First-principles data

- InSb [#216], As_In at the (111) intrinsic stacking fault, charge 0, relative to its site in the bulk: r²SCAN (VASP) (remark: not checked against measurements; the reference site may not be converged) segregation energy in a hexagonally stacked layer 0.5 Å from the fault centre towards the cation face -0.037 eV, segregation energy E$_{seg}$ (negative if favourable) in locally hexagonal stacking, 3.3 Å from the fault centre on the anion-face side -0.004 eV, E$_{site}$ at d = 4.3 Å from the fault center (cation-face side, cubic layer) -0.010 eV, relative defect energy ΔE at a cubic (k) site 7.1 Å from the fault mid-plane towards the anion-polar face 0.060 eV
- Ag [#225], S_Ag at the (111) intrinsic stacking fault, relative to its site in the bulk: r²SCAN (VASP) (remark: not checked against measurements) E$_{seg}$ (hexagonal stacking, 1.2 Å from the fault midplane) -0.057 eV, E$_{site}$ at d = 3.6 Å from the fault center (cubic layer) -0.030 eV, E$_{site}$ at d = 5.9 Å from the fault center (cubic layer) -0.008 eV, E$_{site}$ at d = 10.7 Å from the fault center (cubic layer) -0.002 eV
- Ru [Fm-3m], Ge on Ru's site at the intrinsic stacking fault on (111), relative to its site in the bulk: RPBE on rescaled r²SCAN geometries (VASP) (remark: not checked against measurements; the reference site may not be converged) E$_{seg}$ (hexagonal stacking, 1.1 Å from the fault midplane) 0.421 eV, E$_{site}$ at d = 3.2 Å from the fault center (cubic layer) 0.138 eV, E$_{site}$ at d = 5.4 Å from the fault center (cubic layer) -0.051 eV
- AlSb [#216], Y_Al at the (111) intrinsic stacking fault, charge 0, relative to its site in the bulk: r²SCAN (VASP) (remark: not checked against measurements) segregation energy in a hexagonally stacked layer 0.5 Å from the fault centre towards the cation face -0.133 eV, segregation energy E$_{seg}$ (negative if favourable) in locally hexagonal stacking, 3.1 Å from the fault centre on the anion-face side -0.049 eV, E$_{site}$ at d = 4.0 Å from the fault center (cation-face side, cubic layer) -0.090 eV, E$_{site}$ at d = 11.2 Å from the fault center (cation-face side, cubic layer) -0.001 eV
- GaAs [#216], Ge_As at the (111) intrinsic stacking fault, charge -1, relative to its site in the bulk on the polar fault's lower-energy side: PBEsol on rescaled r²SCAN geometries (VASP) (remark: not checked against measurements; uncertain by about 0.005 eV from the potential step across the fault) segregation energy E$_{seg}$ (negative if favourable) in locally hexagonal stacking, 0.4 Å from the fault centre on the anion-face side 0.022 eV, segregation energy in a hexagonally stacked layer 2.9 Å from the fault centre towards the cation face 0.013 eV, relative defect energy ΔE at a cubic (k) site 3.7 Å from the fault mid-plane towards the anion-polar face 0.010 eV
- Ge [#194], substitutional Sb on the Ge site at the I3 (T2) (0001) stacking fault, charge +1, relative to its site in the bulk: PBEsol on rescaled r²SCAN geometries (VASP) (remark: not checked against measurements) E$_{seg}$ (hexagonal stacking, 1.2 Å from the fault midplane) 0.008 eV, E$_{site}$ at d = 2.1 Å from the fault center (cubic layer) 0.032 eV
- Au [#225], Pb_Au at the (111) intrinsic stacking fault, relative to its site in the bulk: PBEsol on rescaled r²SCAN geometries (VASP) (remark: not checked against measurements) E$_{seg}$ (hexagonal stacking, 1.2 Å from the fault midplane) -0.132 eV, E$_{site}$ at d = 3.6 Å from the fault center (cubic layer) -0.061 eV
- Al [#225], Sb_Al at the (111) intrinsic stacking fault, relative to its site in the bulk: PBEsol on rescaled r²SCAN geometries (VASP) (remark: not checked against measurements) E$_{seg}$ (hexagonal stacking, 1.2 Å from the fault midplane) -0.120 eV, E$_{site}$ at d = 3.5 Å from the fault center (cubic layer) -0.020 eV
- SiC [#186], thallium occupying the silicon site at a triple Shockley fault with (5,3) stacking on the (0001) plane, 4H polytype, Zhdanov numbers counted towards the Si face, charge -1, relative to its hexagonal site in the bulk on the polar fault's lower-energy side: r²SCAN (VASP) (remark: not checked against measurements; uncertain by about 0.01 eV from the potential step across the fault) relative defect energy ΔE at a cubic (k) site 0.9 Å from the fault mid-plane towards the anion-polar face 0.136 eV, segregation energy in a hexagonally stacked layer 1.6 Å from the fault centre towards the cation face 0.053 eV, relative defect energy ΔE at a cubic (k) site 3.5 Å from the fault mid-plane towards the anion-polar face 0.203 eV, E$_{site}$ at d = 4.1 Å from the fault center (cation-face side, cubic layer) 0.148 eV, relative defect energy ΔE at a cubic (k) site 13.5 Å from the fault mid-plane towards the anion-polar face 0.338 eV
- InAs [F-43m], Sb on As's site at the intrinsic stacking fault on (111), charge 0, relative to its site in the bulk: r²SCAN (VASP) (remark: not checked against measurements) segregation energy E$_{seg}$ (negative if favourable) in locally hexagonal stacking, 0.4 Å from the fault centre on the anion-face side -0.007 eV, segregation energy in a hexagonally stacked layer 3.1 Å from the fault centre towards the cation face -0.004 eV, relative defect energy ΔE at a cubic (k) site 4.0 Å from the fault mid-plane towards the anion-polar face -0.002 eV, relative defect energy ΔE at a cubic (k) site 11.1 Å from the fault mid-plane towards the anion-polar face 0.000 eV
- AlN [#216], As_N at the (111) intrinsic stacking fault, charge 0, relative to its site in the bulk: r²SCAN (VASP) (remark: not checked against measurements) segregation energy E$_{seg}$ (negative if favourable) in locally hexagonal stacking, 0.3 Å from the fault centre on the anion-face side 0.265 eV, segregation energy in a hexagonally stacked layer 2.2 Å from the fault centre towards the cation face 0.137 eV, relative defect energy ΔE at a cubic (k) site 2.8 Å from the fault mid-plane towards the anion-polar face 0.069 eV, E$_{site}$ at d = 4.7 Å from the fault center (cation-face side, cubic layer) -0.057 eV, E$_{site}$ at d = 12.3 Å from the fault center (cation-face side, cubic layer) 0.006 eV
- GaP [#216], As_P at the (111) intrinsic stacking fault, charge 0, relative to its site in the bulk: PBEsol on rescaled r²SCAN geometries (VASP) (remark: not checked against measurements) segregation energy E$_{seg}$ (negative if favourable) in locally hexagonal stacking, 0.4 Å from the fault centre on the anion-face side -0.008 eV, segregation energy in a hexagonally stacked layer 2.8 Å from the fault centre towards the cation face -0.008 eV